When Ni4ZnAl3 (P4/mmm) is calculated with DFT (PBEsol), the computed VBM–CBM gap is 0.00 eV.
When GaAlSeS (P3m1) is calculated with r²SCAN+D3(BJ), the computed VBM–CBM gap is 1.67 eV.
We ran HSE06 hybrid DFT on TiNi2Si6 (P-3m1) and found that its computed VBM–CBM gap is 0.00 eV.
When the (100) surface of MnCo3 (I4/mmm) (8.6 Å film) is calculated with HSEsol, the computed VBM–CBM gap is 0.00 eV.
When Ba3Sr3Ta2N6 (Pm) is calculated with SCAN0, the computed VBM–CBM gap is 2.51 eV.
We ran HSE06 hybrid DFT on MgHf2S4 (C2/m) and found that its computed VBM–CBM gap is 0.00 eV.
We ran HSE06 hybrid DFT on the tin (110) surface (Pa-3) (film 8.5 angstroms in thickness) and found that its computed VBM–CBM gap is 0.00 eV. Experimentally, bulk Sn (α (gray tin), Fd-3m) has a band gap of 0.0 eV (zero-gap).
We ran r2SCAN meta-GGA on the MnPtF6 (10-10) surface (R-3) (film 7.6 angstroms in thickness) (remark: not the ground state) and found that its computed VBM–CBM gap is 0.00 eV.